Simulation summary

| Crystal | Symmetry | Theory | Density of states effective mass for electrons [m_e] | Nc at 300 K [cm^-3] | gap to the next-higher conduction band [eV] | Hole eff. mass [m_e] | Effective hole mass for density of states calculations [m_e] | 300 K effective density of valence-band states NV [cm^-3] |
|---|---|---|---|---|---|---|---|---|
| orthorhombic Cs2PbTa2O7 | Imm2, orthorhombic | r²SCAN | 1.8 | 6e+19 | 0.04 | 1.9 | 3.3 | 1.5e+20 |
| triclinic C22H36N4O12 | P-1, triclinic | r²SCAN+rVV10 | 6.5 | 4.2e+20 | 0.35 | 7.6 | 8.7 | 6.4e+20 |